Q: What does DFT-r2SCAN give for BaSr2Sn3O9 in P4/mmm, No. 123 (under uniaxial strain of +0.8% in the [110] direction)?
A: The average strain perpendicular to the loading direction is -0.194 %.

Q: What does DFT-PBE give for cristobalite-like boron orthophosphate (under uniaxial strain of -1.5% in the [110] direction)?
A: The average strain perpendicular to the loading direction is 0.142 %.

Q: What does DFT-PBE give for ScIn3O6 in P-3m1, No. 164 (under uniaxial strain of +0.8% in the [11-20] direction)?
A: The average strain perpendicular to the loading direction is -0.314 %.

Task: estimate the DFT-PBEsol result for chalcopyrite beryllium silicon nitride (under uniaxial strain of +1.6% in the [001] direction).
Answer: average strain perpendicular to the loading direction -0.476 %

Q: What does DFT-PBE give for NaYbSe2 in R-3m, No. 166 (under uniaxial strain of -1% in the [1-100] direction)?
A: The average strain perpendicular to the loading direction is 0.245 %.

Task: estimate the DFT (LDA) result for In5GaN6 in P31m, No. 157 (under uniaxial strain of +1% in the [1-100] direction).
Answer: average strain perpendicular to the loading direction -0.314 %

Q: What does DFT-r2SCAN give for TiTaWCo9 in P3m1, No. 156 (under uniaxial strain of -1.2% in the [0001] direction)?
A: The average strain perpendicular to the loading direction is 0.259 %.

Q: What does DFT-PBEsol give for Mg3InGaO6 in R3m, No. 160 (under uniaxial strain of -1.5% in the [0001] direction)?
A: The average strain perpendicular to the loading direction is 0.447 %.

Task: estimate the r²SCAN+rVV10 result for Ge2InSbTe5 in P3m1, No. 156 (under uniaxial strain of -1.6% in the [1-100] direction).
Answer: average strain perpendicular to the loading direction 0.586 %

Task: estimate the DFT-PBEsol result for Sr2FeCuO6 in Fm-3m (+1.2% uniaxial strain along [111]) (remark: doubtful).
Answer: average strain perpendicular to the loading direction -0.337 %

Q: What does DFT-PBEsol give for EuGeN2 in P3m1, No. 156 (under uniaxial strain of +2.4% in the [1-100] direction)?
A: The average strain perpendicular to the loading direction is -0.860 %.

Task: estimate the PBE+D3(BJ) result for TiMoS4 in P-6m2, No. 187 (under uniaxial strain of +1.5% in the [1-100] direction).
Answer: average strain perpendicular to the loading direction -0.323 %